## K2TeI4 (I4/mmm)
BEEF-vdW results
formation energy per atom: -1.09 eV per atom